* tetragonal NdZnIn3 intermetallic (I4mm): DFT-PBEsol heat of formation -0.33 eV per atom
* Cu2RhAl3 (P4/mmm): BEEF-vdW heat of formation -0.48 eV per atom
* orthorhombic Au3GeS4 (Pmn21): DFT-r2SCAN heat of formation -0.05 eV per atom
* orthorhombic CsPbBr3 (cesium lead bromide) (Amm2): DFT-PBEsol heat of formation -1.42 eV per atom
* monoclinic C10H8As3O6V (C2): DFT (LDA) (remark: doubtful: it includes the strain energy of another functional's geometry) heat of formation -0.25 eV per atom
* Sr2LuInTe4 (P2/m): TPSS (remark: doubtful: it includes the strain energy of another functional's geometry) heat of formation -1.33 eV per atom
* In4AlN2Sb3 (Imm2): DFT-r2SCAN (remark: doubtful) heat of formation 0.02 eV per atom
* tetragonal CuGe4Se3Te2 (I4mm): MACE-MPA-0 (machine-learned potential) heat of formation -0.11 eV per atom
* rhombohedral La3Te4 (lanthanum telluride) (R-3m): rVV10 heat of formation -1.47 eV per atom
* NaSeO4 (P-1): DFT-HSE06 heat of formation -0.92 eV per atom
* Hg3ZnS3Te (Pm): DFT-PBEsol heat of formation -0.31 eV per atom
* Mn2HfZr2S8 (C2/m): DFT (LDA) (remark: doubtful: it includes the strain energy of another functional's geometry) heat of formation -1.24 eV per atom